C13H11NO3S (P-1) | r2SCAN+rVV10 | m_e* (DOS) 14 m_e | electron effective density of states (Nc) at 300 K 1.4e+21 cm^-3 | energy offset of the second conduction band from the first 0.06 eV | hole eff. mass 6.5 m_e | effective hole mass for density of states calculations 6.1 m_e | N_v at 300 K 3.8e+20 cm^-3